DFT results

HfSnSe₄ in C2/m, 2D sheet, layer count 2 by PBE+D3(BJ) => ⟨d_NN⟩ 2.688 Å, vertical distance between the top and bottom atoms 9.345 Å, mean layer spacing 6.142 Å